Computed values

Calculations on the band of the bend of NH bonded to three Hf (mixed with the twist of NH2 bonded to two Hf; bend of OH bonded to three Hf; the lower in wavenumber of 2 such; 2 modes per cell) at the reacting site after the step N-H* + HfCl4 → N-HfCl3* + HCl on aminated monoclinic HfO2(001) with surface densities of 3.8 bridging NH2/nm² and 3.8 bridging OH/nm² (computational cell 1.1 nm² in area) with r²SCAN+rVV10 (remark: such values missed their lab check in r2SCAN+rVV10; the product may have lower forms) yield a harmonic wavenumber (intensity-weighted mean) of 711 cm-1.
Calculations on the band of the wag of NH2 bonded to two Mo (one mode per cell) at the reacting site before the step NH2* → NH* + H* (earlier: NH2 is adsorbed alone) on clean Mo(110) surface (computational cell 1.1 nm² in area) with rev-vdW-DF2 (remark: such values missed their lab check in r2SCAN+rVV10) yield a harmonic wavenumber of 682 cm-1.
With r²SCAN+rVV10, we obtain for the band of the O-H stretch of hydrogen-bonded OH bonded to Si (one mode per cell) at the reacting site before the step O-Ru(C5H5)* + HCOOH → O-Ru(O2CH)* + CpH (earlier: RuCp2 binds at O-H and loses Cp as CpH) on Q³ α-cristobalite SiO2(101) surface (4.9 SiOH nm⁻²) (computational cell 1.6 nm² in area) (remark: such values missed their lab check in r2SCAN+rVV10) a harmonic wavenumber of 3530 cm-1 and a harmonic wavenumber with D in place of H of 2574 cm-1.
Calculations on the (Mg_{Al} + C_{Al}) complex in α-aluminum oxide (charge +3, C1 symmetry, local vibrational mode: the highest of 3, mainly a stretch of O-C) with r2SCAN (remark: its lab check passed, but had no case like this; the ground state's spin is unsure) yield a harmonic wavenumber of 1446 cm-1, a harmonic wavenumber (¹³C in place of ¹²C at the defect's C) of 1405 cm-1 and a harmonic wavenumber (¹⁸O in place of ¹⁶O at an O 1.28 Å from the defect's C) of 1431 cm-1.
With rev-vdW-DF2, we obtain for the band of the N-H stretch of hydrogen-bonded NH bonded to Mo and Si (one mode per cell) at the reacting site after the step N-H* + Mo(NtBu)2(NMe2)2 → N-Mo(NtBu)2(NMe2)* + HNMe2 on β-Si3N4(0001) with 6.0 NH2 and 6.0 NH per nm² (1.5 nm² cell) (remark: such values missed their lab check in r2SCAN+rVV10; the product may have lower forms) a harmonic wavenumber of 3217 cm-1.
With r²SCAN+rVV10, we obtain for the band of the bend of CH bonded to two C and Pt (the 2nd highest in wavenumber of 5 such; one mode per cell) at the reacting site after the step Pt(MeCp)Me3 → C9H15Pt* + H* (Pt(MeCp)Me3 dissociates at a C-H bond of the ring's methyl) on Ru(0001) with hcp-site O at one-quarter-monolayer coverage in a (2×2) arrangement (computational cell 1.0 nm² in area) (remark: such values missed their lab check in r2SCAN+rVV10; the product may have lower forms) a harmonic wavenumber of 1249 cm-1 and a harmonic wavenumber with D in place of H of 989 cm-1.
Calculations on Be_{Si} in 4H-silicon carbide [P6_3mc, No. 186] (4H polytype, charge -2, C3v symmetry, local vibrational mode: the 3rd highest of 3, mostly of atoms other than the defect's Be, 2-fold degenerate, in a phonon gap) with r2SCAN (remark: its lab check passed, but had no case like this) yield a harmonic wavenumber of 656 cm-1.
With r²SCAN+rVV10, we obtain for the band of the Si-H stretch of SiH bonded to Ge and two Si (one mode per cell) at the reacting site after the step SiH2* → SiH* + H* (bridging neighbouring atoms of two dimers in one row (Ge and Ge)) on otherwise pristine 2×1-reconstructed silicon (001) surface (computational cell 2.4 nm² in area) (remark: the product may have lower forms) a harmonic wavenumber of 2161 cm-1, an anharmonic wavenumber (Morse estimate) of 2080 cm-1 and a harmonic wavenumber with D in place of H of 1555 cm-1.